Calculated properties

Compound  Space group  expt.  Method  Remark  Heat of formation [eV/atom]
RhPtCuAl3  P4mm  -  PBEsol  -  -0.75
AuPd2CuSn2  P-3m1  -  PBE  doubtful: it includes the strain energy of another functional's geometry  -0.24
TiWMoAl5  P4/mmm  -  PET-OMat-S (machine-learned potential)  -  -0.17
B11 ZrAg  P4/nmm  -  SevenNet-0 (machine-learned potential)  -  -0.11
AuSn3  Pm-3m  -  PBE  -  0.04
Zr3TiC4  Pm-3m  -  PBE  -  -0.86
CuI  Cmcm  CuI (marshite, F-43m): formation enthalpy = -67.8 kJ/mol (298 K)  r2SCAN  -  -0.03
Mg2PI  R-3m  -  PET-OMAD-S (machine-learned potential)  -  -0.83